{"formula": "isolated neutral Nb–Sn atom pair", "case": "lowest state found, impact parameter b = 0, vs. E_cm", "xc": "scalar-relativistic ωB97M-V", "remark": "not checked against measurements", "classical turning point at 1 eV [angstrom]": 2.069, "classical turning point at 3 eV [angstrom]": 1.958, "classical turning point at 10 eV [angstrom]": 1.758, "classical turning point at 30 eV [angstrom]": 1.508, "classical turning point at 100 eV [angstrom]": 1.211, "classical turning point at 300 eV [angstrom]": 0.944}
{"formula": "Hf2Si2O5N2 in the amorphous state", "case": "reaction Hf-O + HF → Hf-F + H-O of one molecule with one Hf-O bond, for one typical 2.23 Å bond joining the target Hf (neighbors: 3 O, 2 N) to the leaving O (neighbors: 1 Si, 2 Hf, angles to this bond 117° and 129°)", "xc": "r2SCAN+rVV10", "remark": "a learned potential made the glass; other bonds change too; the molecule falls apart with no barrier", "zero-point contribution to the energy of reaction (referenced to the isolated molecule and pristine glass) [eV]": 0.10}
{"formula": "SiC", "sg": "P6_3mc", "case": "slip by 1/3[-1100] on the (0001) plane, 4H polytype, glide set, 3% tensile strain normal to the slip plane, work against the constant normal stress included", "xc": "DFT-r2SCAN", "remark": "not checked against measurements", "γ_usf with in-plane atomic positions held fixed and relaxation along the plane normal [mJ/m²]": 2943, "normalized displacement at the GSFE curve maximum, with atoms relaxed only normal to the fault plane": 0.5, "ideal shear strength (atoms relaxed only normal to the slip plane) [GPa]": 52.66, "generalized stacking fault energy (GSFE) at the end of the slip path, relaxed only normal to the fault plane [mJ/m²]": 14.2}
{"formula": "W-substituted HfO2 in the non-polar orthorhombic Pbcn structure with 6.25% dopant and 3.12% compensating vacancies, both on the cation sublattice", "case": "fully relaxed, single Hf29W2O64 SQS", "xc": "DFT-PBEsol", "remark": "not checked against measurements", "energy referenced to the polar Pca21 structure [meV per formula unit]": 41.8}
{"formula": "bare NiAl(110)", "case": "C atom (in C6H18N3Si; bonded to 3 H and N; one of 6 alike) of reacted SiH(NMe2)3 (split into C6H18N3Si (on Al and Ni) and H (on Ni)), coverage 1.08 per nm²", "xc": "PBEsol ΔSCF on r2SCAN+rVV10 geometries", "remark": "not checked against measurements; other products may be lower; the hole is probably overscreened in this small cell", "C 1s core-electron binding energy shift (ΔCEBE) from C attached to 3 H and one N in gaseous (Me2N)3SiH, with the substrate's pre-adsorption work function φ added [eV]": -0.48}
{"formula": "polar orthorhombic (Pca21) Hf0.75Zr0.25O2 with Sr on 3.12% of the cation sites and compensating vacancies on 1.56% of the O sites", "case": "stress-free, one quasi-random Hf23Zr8SrO63 cell, single domain, axis 1 the long one and 3 along the polarization as counted from fluorite", "xc": "r2SCAN+rVV10", "clamped-ion piezoelectric constant e33 [C/m2]": 0.58, "e33, ionic part [C/m2]": -2.05, "elastic stiffness coefficient C33, clamped-ion contribution [GPa]": 433}
{"formula": "Al(N(CH3)2)2Cp adsorbed on Al-terminated γ-TiAl(110)", "xc": "r2SCAN+rVV10//rev-vdW-DF2", "remark": "the same calculation in rev-vdW-DF2 missed its lab check; the slab's lower magnetic state isn't used", "ΔE_f (reference: Al(N(CH3)2)2Cp gas) [eV]": -2.78, "E_f (vs. Al(s), CH4(g), NH3(g), H2(g)) [eV]": 7.67}
{"formula": "interstitial O2 molecule in amorphous In-Ga-Zn oxide (In:Ga:Zn = 2:1:1)", "case": "at a site beside a void where it rests at charge 0 as a triplet O2 molecule, with O bonded to In at 2.61 Å, and O bonded to Zn at 2.30 Å", "xc": "DD-PBE0", "remark": "a learned potential made the glass; not checked against measurements, and a related check on crystals missed; one site in one model; includes a lasting rearrangement of the glass", "trap depth E_c − E_t (0/−2) [eV]": 1.20, "trap depth E_c − E_t (0/−1) [eV]": 1.38, "trap depth E_c − E_t (−1/−2) [eV]": 1.03}